First-principles data

Formula & Symmetry & Method & Result \\
\hline
Co$_5$FeMn$_6$(112) surface & Immm & DFT-r2SCAN & work function Φ 4.0 eV \\
Mg2MnGa3 & Cmcm & DFT-r2SCAN & magnetic moment 0.0 μB/atom \\
ReHfSi & P$\bar{6}$2m & DFT-r2SCAN & r2SCAN square-wire resistivity ρ (w = 8 nm, T = 300 K) 39.0 μΩ·cm \\
Fe$_3$Sr$_2$O$_8$ & P$\bar{1}$ & DFT-r2SCAN & elastic shear modulus 47 GPa; Young's modulus (Y) 121 GPa \\